First-principles data

| Compound | Case | Method | Remark | Quadrupolar coupling constant C_Q for nitrogen-14 [MHz] |
|---|---|---|---|---|
| α-gallium(III) nitride | gallium-on-nitrogen antisite defect, charge +2, spin 1, about C3v symmetry, nucleus: N with 4 Ga at 1.92 to 1.95 Å, 6.41 Å from the atom with the most spin, mean of 6 alike | PBEsol on HSE06 geometries | the sign means little, as η is near 1 | -0.14 |